Computed values

- Mg2Zn3O5 (space group R3m): PBEsol conduction-band effective mass 0.23 mₑ
- CsGaAsH (space group P3m1): r2SCAN conduction-band effective mass 0.10 mₑ
- Cu2GaBTe4 (space group I-4): PBEsol+D3(BJ) conduction-band effective mass 0.36 mₑ
- Ga2In2AlN5 (space group R-3m): LMBJ conduction-band effective mass 0.21 mₑ
- HfAuGa (space group F-43m): WC conduction-band effective mass 0.37 mₑ
- CaZnO2 (space group Cmcm): r2SCAN conduction-band effective mass 0.37 mₑ
- thallium hexafluorophosphate (space group R-3): HSE06 conduction-band effective mass 0.76 mₑ
- Ti3GeN4O2 (space group P1): PBEsol (remark: doubtful) conduction-band effective mass 2.38 mₑ
- TlAgSe (space group P4/nmm): r2SCAN conduction-band effective mass 0.17 mₑ
- Ba3As2Bi (space group P-62m): r2SCAN+D3(BJ) conduction-band effective mass 0.31 mₑ
- Ag2HgI4 (space group P-42m): LDA conduction-band effective mass 0.17 mₑ
- CaPb4S5 (space group I4/m): PBEsol conduction-band effective mass 0.25 mₑ
- MgAg2SiSe4 (space group I-4): r2SCAN conduction-band effective mass 0.17 mₑ
- In2GaAlN4 (space group I-4): SCAN conduction-band effective mass 0.14 mₑ
- CdThF6 (space group Fm-3m): r2SCAN+D3(BJ) conduction-band effective mass 0.72 mₑ
- HgPb2I2Cl2 (space group Cm): vdW-DF2 conduction-band effective mass 0.33 mₑ
- BeGeSb2 (space group I-42d): HSE06 conduction-band effective mass 0.26 mₑ
- In2SnBr2I2 (space group C2/m): PBEsol conduction-band effective mass 0.44 mₑ
- Mg3Zn2S3Se2 (space group R3m): LDA conduction-band effective mass 0.15 mₑ
- Pb3CdSe2Te2 (space group R3m): r2SCAN conduction-band effective mass 0.21 mₑ
- Cs4BeSb2 (space group R-3m): v2-sregTM conduction-band effective mass 0.34 mₑ
- Lu3InO4F4 (space group P1): r2SCAN conduction-band effective mass 0.51 mₑ
- Al3As2Sb (space group P3m1): TASK conduction-band effective mass 0.32 mₑ
- barium metatantalate (space group P-31m): TASK (remark: doubtful) conduction-band effective mass 6.04 mₑ